At the HSE06 level, BiCu6Sn in P-6m2, hexagonal shows a calculated Eg of 0.00 eV.